According to r2SCAN, an O atom (bonded to 2 In and 1 Ga; 3.29 Å from the defect) at interstitial H (charge -1; as H on metal; nearest metals In at 2.0 Å, In at 2.0 Å, In at 2.3 Å, Zn at 3.0 Å and Zn at 3.0 Å) in amorphous indium gallium zinc oxide with an atomic ratio of In:Ga:Zn = 4:2:3 (remark: such values missed their lab check; a learned potential made the glass; usually not the lowest form at this charge; includes a lasting rearrangement of the glass) has a C_Q (e²qQ/h) of ¹⁷O of 4.18 MHz and a η (EFG) of 0.53.
According to optB88-vdW//r2SCAN+rVV10, the reaction F* + SiMe3(NMe2) → NMe2* + SiMe3F (SiMe3(NMe2) = (dimethylamino)trimethylsilane) on SiO2 (amorphous, 4.1 surface F per nm²) (1.45 nm² cell) (remark: not checked against measurements; one patch of a glass that a learned potential made; the slab has a lower form) has a ΔE_rxn (separated reactants → adsorbed products) of -1.26 eV, a ΔE_r for non-interacting reactants going to non-interacting products of -0.64 eV and an energy cost of desorbing the volatile by-product of 0.62 eV.
At the r2SCAN+rVV10//rev-vdW-DF2 level, the reaction Mo(C6H6)* → Mo(cyclo[CCHCHCHCHCH])* + H* on Mo(111) (remark: this method puts whole depositions too far uphill) shows a ΔE of reaction with adsorbates at infinite separation of -0.26 eV.
According to r2SCAN+rVV10//rev-vdW-DF2, RhCp(CO)2 adsorbed on Rh(111) precovered with 5.1 H per nm² (1.57 nm² cell) (remark: the same calculation in rev-vdW-DF2 missed its lab check on clean surfaces; it may split as it lands; the slab's lower magnetic state isn't used) has a change in E_ads with respect to the pristine surface (positive = less strongly bound) of 0.02 eV.